Compound	Symmetry	Case	Theory	Remark	Result
indium phosphide InP	F-43m, #216	C on P's site at the intrinsic stacking fault on (111), net charge -1 e	HSE06 on r2SCAN geometries (VASP)	not checked against measurements; uncertain by about 0.005 eV from the potential step across the fault	segregation energy (on the site nearest the fault plane, negative if bound, from the side of the polar fault on which the guest's energy is lower) 0.029 eV; segregation energy (on the lowest site near the fault, negative if bound, from the side of the polar fault on which the guest's energy is lower) 0.006 eV
Cu	Fm-3m, #225	Re on Cu's site at the intrinsic stacking fault on (111)	r2SCAN	not checked against measurements	segregation energy (on the site nearest the fault plane, negative if bound) 0.072 eV; segregation energy (on the lowest site near the fault, negative if bound) -0.018 eV
Si	Fd-3m, #227	Sn on Si's site at the extrinsic stacking fault on (111), net charge 0 e	r2SCAN (VASP)	not checked against measurements	segregation energy (on the site nearest the fault plane, negative if bound) -0.012 eV; segregation energy (on the lowest site near the fault, negative if bound) -0.055 eV; change in the fault energy per 1% of sites (estimated for a dilute random solution) -0.8 mJ/m²
Ge_Ni defect 1.4 Å beneath the Al-terminated (100) surface of NiAl	-	-	BEEF-vdW on rescaled rev-vdW-DF2 geometries	the same calculation in rev-vdW-DF2 missed its lab check on pure metals; metastable, as the impurity lies over 1 eV lower away from the site; reference state: run without spin, though it may be magnetic	segregation energy (from the like site 4.3 Å deep, negative if this site is favored) -0.30 eV
gallium nitride GaN	P6_3mc, #186	Ti on Ga's site at the inversion domain boundary of the type IDB* on (10-10), net charge +1 e	r2SCAN	not checked against measurements	segregation energy (on the site nearest the fault plane, negative if bound) -0.091 eV; segregation energy (on the lowest site near the fault, negative if bound) -0.136 eV
Al	Fm-3m, #225	Nb on Al's site at the intrinsic stacking fault on (111)	r2SCAN (VASP)	not checked against measurements; the reference site may not be converged	segregation energy (on the site nearest the fault plane, negative if bound) -0.130 eV
aluminum nitride AlN	P6_3mc, #186	Te on N's site at the prismatic stacking fault on (11-20), R = 1/2[1-101], q = +1	r2SCAN	not checked against measurements	segregation energy (on the site nearest the fault plane, negative if bound) -1.172 eV
Ga_Ir defect 0.8 Å beneath the Si-terminated (011) surface of IrSi	-	Ga relaxes to an off-site position, axes chosen so that b < a < c	RPBE on rescaled rev-vdW-DF2 geometries	the same calculation in rev-vdW-DF2 missed its lab check on pure metals; reference state: a whole plane shifted sideways, so it may depend on the slab's size	segregation energy (from the like site 3.5 Å deep, negative if this site is favored) -0.46 eV
Ta	Im-3m, #229	Ir on Ta's site at the top of the slip by 1/2[1-11] on (110)	PBEsol on r2SCAN geometries	not checked against measurements	segregation energy (on the site nearest the fault plane, negative if bound) 0.278 eV; segregation energy (on the lowest site near the fault, negative if bound) 0.021 eV
Ru	P6_3/mmc, #194	Mo on Ru's site at the I1 stacking fault on (0001)	PBEsol on r2SCAN geometries	not checked against measurements; the reference site may not be converged	segregation energy (on the site nearest the fault plane, negative if bound) -0.032 eV
Rh	Fm-3m	V on Rh's site at the intrinsic stacking fault on (111)	RPBE on r2SCAN geometries	not checked against measurements	segregation energy (on the site nearest the fault plane, negative if bound) -0.142 eV
W	Im-3m	Be on W's site at the top of the slip by 1/2[1-11] on (110)	RPBE on r2SCAN geometries	not checked against measurements; the reference site may not be converged	segregation energy (on the site nearest the fault plane, negative if bound) -0.645 eV
gallium arsenide GaAs	F-43m, #216	Sc on Ga's site at the intrinsic stacking fault on (111), net charge 0 e	PBEsol on rescaled r2SCAN geometries (VASP)	not checked against measurements	segregation energy (on the site nearest the fault plane, negative if bound) -0.123 eV
AlP	F-43m	As on P's site at the intrinsic stacking fault on (111), charge 0	r2SCAN (VASP)	not checked against measurements	segregation energy (on the site nearest the fault plane, negative if bound) -0.006 eV
C in place of one N atom 0.8 Å below the N-terminated ε-TaN(10-11) surface	-	-	rev-vdW-DF2	this method missed its lab check on pure metals; reference state: run without spin, though it may be magnetic	segregation energy (from the like site 4.8 Å deep, negative if this site is favored) 0.32 eV
SiC	P6_3mc, #186	Sb on Si's site at the triple Shockley stacking fault (5,3) on (0001), 4H polytype, Zhdanov notation read towards the Si face, charge state +1	HSE06 on r2SCAN geometries (VASP)	not checked against measurements; uncertain by about 0.01 eV from the potential step across the fault	segregation energy (on the site nearest the fault plane, negative if bound, from the bulk's hexagonal site, from the side of the polar fault on which the guest's energy is lower) 0.185 eV; segregation energy (on the lowest site near the fault, negative if bound, from the bulk's hexagonal site, from the side of the polar fault on which the guest's energy is lower) 0.113 eV